Computed values

aqueous etch step in which OH⁻ breaks the Si-N bond of Si(NH2)2-NH in silicon nitride modeled as the ring cluster Si(NH2)2NH(SiH2NH)2, with 3 extra explicit water molecules and 1 M etchant, via an associative route / ωB97M-V/C-PCM//B3LYP-D4 (remark: this method missed its lab check) / Gibbs energy of the fourth transition state relative to the separated reactants (Si-N breaks and 2 H transfers, 25 °C): 90.4 kJ/mol / Gibbs energy of the product complex relative to the separated reactants (25 °C): -29.8 kJ/mol
NH2O⁻-mediated Si–O bond scission in the SiO2 model cluster SiF3-OSiH3 in water, with 3 extra explicit water molecules and 1 M etchant, via an associative route / DLPNO-CCSD(T)/CBS//B3LYP-D4 plus ωB97M-V/SMD solvation (remark: this method missed its lab check) / Gibbs energy of the fourth transition state relative to the separated reactants (Si-O forms, 25 °C): -35.3 kJ/mol / Gibbs energy of the fourth intermediate relative to the separated reactants (adduct, 25 °C): -63.2 kJ/mol / Gibbs energy of the fifth transition state relative to the separated reactants (Si-O breaks and H transfer, 25 °C): -16.6 kJ/mol / Gibbs energy of the product complex relative to the separated reactants (25 °C): -60.4 kJ/mol
HF2⁻-mediated Si–Ge bond scission in the SiGe model cluster SiH(GeH3)2-GeH3 in water, with 3 extra explicit water molecules and 1 M etchant, via an associative route / PBE0-D3(BJ)/SMD//B3LYP-D4 (remark: this method missed its lab check) / Gibbs energy of the fourth transition state relative to the separated reactants (2 H transfers, 25 °C): 101.5 kJ/mol / Gibbs energy of the product complex relative to the separated reactants (25 °C): -4.7 kJ/mol
the aqueous cleavage of the Si-O bond of Si(OH)3-OSi(OH)3 (a cluster model of SiO2) by HF with H3O⁺, 3 further explicit waters, etchant at 1 mol/L, its parts already together, associative path / DLPNO-CCSD(T)/CBS//B3LYP-D4 plus ωB97M-V/SMD solvation (remark: this method missed its lab check; in ωB97M-V/SMD it lies below a neighboring minimum, so is no barrier from that side) / Gibbs energy of the fourth transition state relative to the separated reactants (Si-O breaks, 25 °C): 35.6 kJ/mol
H2PO4⁻-mediated Si–O bond scission in the SiO2 model cluster SiF3-OSiH3 in water, with 3 extra explicit water molecules and 1 M etchant, via an associative route / r²SCAN-D4/SMD//B3LYP-D4 (remark: this method missed its lab check; in ωB97M-V/SMD it lies below a neighboring minimum, so is no barrier from that side) / Gibbs energy of the fourth transition state relative to the separated reactants (H transfer, 25 °C): -10.0 kJ/mol
HF2⁻-mediated Si–O bond scission in the SiO2 model cluster Si(OH)F2-OSiH3 in water, with 4 extra explicit water molecules and 1 M etchant, via an associative route / PBE0-D3(BJ)/SMD//B3LYP-D4 (remark: this method missed its lab check) / Gibbs energy of the fourth transition state relative to the separated reactants (Si-O breaks, 25 °C): 12.7 kJ/mol / Gibbs energy of the product complex relative to the separated reactants (25 °C): -13.3 kJ/mol
the aqueous cleavage of the Si-N bond of SiH2(NH2)-NHSiH3 (a cluster model of hydrogen-rich nitride or polysilazane) by water (helped by H3PO4), 3 further explicit waters, etchant at 1 mol/L, associative path / LC-ωPBE-D3(BJ)/SMD//B3LYP-D4 (remark: this method missed its lab check; in ωB97M-V/SMD it lies below a neighboring minimum, so is no barrier from that side) / Gibbs energy of the fourth transition state relative to the separated reactants (H transfer, 25 °C): -40.4 kJ/mol
Si–O bond scission by OH⁻(aq) in the As-doped oxide cluster model SiF3-OAs(OH)2, with 3 extra explicit water molecules and 1 M etchant, via an associative route / r²SCAN-D4/SMD//B3LYP-D4 (remark: this method missed its lab check; in ωB97M-V/SMD it lies below a neighboring minimum, so is no barrier from that side) / Gibbs energy of the fourth transition state relative to the separated reactants (H transfer, 25 °C): -24.9 kJ/mol / Gibbs energy of the fifth transition state relative to the separated reactants (Si-O breaks and H transfer, 25 °C): -28.8 kJ/mol
Si-N bond breaking by H2O (H3PO4-assisted, aqueous, Si3N4 cluster model Si(NH2)F2-NHSiH3), with 3 extra explicit water molecules and 1 M etchant, via an associative route / r²SCAN-D4/SMD//B3LYP-D4 (remark: this method missed its lab check; in ωB97M-V/SMD it lies below a neighboring minimum, so is no barrier from that side) / Gibbs energy of the fourth transition state relative to the separated reactants (H transfer, 25 °C): -65.6 kJ/mol / Gibbs energy of the seventh transition state relative to the separated reactants (H transfer, 25 °C): -64.6 kJ/mol
attack by two HF(aq) on the SiN_x model cluster SiF3-NHSiH3 with rupture of the Si–N bond, associative reaction path, 1 M etchant as a preformed complex, 3 added explicit waters / ωB97M-V/SMD//B3LYP-D4 (remark: this method missed its lab check; no saddle was found, so a constrained structure stands in for it) / Gibbs energy of the fourth transition state relative to the separated reactants (Si-N breaks, 25 °C): -26.1 kJ/mol
Si(CH3)(OH)2–OSi(OH)3 + HF·H3O⁺ (aqueous Si–O cleavage, low-k OSG cluster model), associative reaction path, 1 M etchant as a preformed complex, 3 added explicit waters / PBE0-D3(BJ)/SMD//B3LYP-D4 (remark: this method missed its lab check) / Gibbs energy of the fourth transition state relative to the separated reactants (Si-O breaks, 25 °C): 48.9 kJ/mol / Gibbs energy of the product complex relative to the separated reactants (25 °C): 7.2 kJ/mol
aqueous Si-N bond scission in Si(NH2)3-NH2 (a cluster representing silicon nitride) by H3PO4 in the presence of H3O⁺, associative reaction path, 1 M etchant as a preformed complex, 3 added explicit waters / ωB97M-V/SMD//B3LYP-D4 (remark: this method missed its lab check; in ωB97M-V/SMD it lies below a neighboring minimum, so is no barrier from that side) / Gibbs energy of the fourth transition state relative to the separated reactants (2 H transfers, 25 °C): -139.3 kJ/mol
Si-N bond breaking by H2O (H3PO4-assisted, aqueous, Si3N4 cluster model Si(NH2)F2-NH2), with 3 extra explicit water molecules and 1 M etchant, via an associative route / r²SCAN-D4/SMD//B3LYP-D4 (remark: this method missed its lab check; in ωB97M-V/SMD it lies below a neighboring minimum, so is no barrier from that side) / Gibbs energy of the fourth transition state relative to the separated reactants (H transfer, 25 °C): -94.8 kJ/mol
aqueous cleavage of the Si-N bond of Si(NH2)3-NHSiH3 (a cluster model of silicon nitride) by water (helped by acetic acid), with 3 extra explicit water molecules and 1 M etchant, via an associative route / PBE0-D3(BJ)/SMD//B3LYP-D4 (remark: this method missed its lab check) / Gibbs energy of the fourth transition state relative to the separated reactants (Si-N breaks, 25 °C): -8.4 kJ/mol / Gibbs energy of the product complex relative to the separated reactants (25 °C): -98.2 kJ/mol
Si-O bond breaking by H2O in the water-solvated Si(OH)F2-OSiH3 cluster model of SiO2, associative mechanism, in pure water, 3 extra water molecules treated explicitly / r²SCAN-D4/SMD//B3LYP-D4 (remark: this method missed its lab check) / Gibbs energy of the fourth transition state relative to the separated reactants (Si-O breaks, 25 °C): 37.7 kJ/mol / Gibbs energy of the product complex relative to the separated reactants (25 °C): 10.0 kJ/mol
the aqueous cleavage of the Si-N bond of SiF3-N(SiH3)2 (a cluster model of silicon nitride) by HF2⁻, 3 further explicit waters, etchant at 1 mol/L, associative path / r²SCAN-D4/SMD//B3LYP-D4 (remark: this method missed its lab check) / Gibbs energy of the fourth transition state relative to the separated reactants (Si-N breaks, 25 °C): -53.3 kJ/mol / Gibbs energy of the product complex relative to the separated reactants (25 °C): -80.8 kJ/mol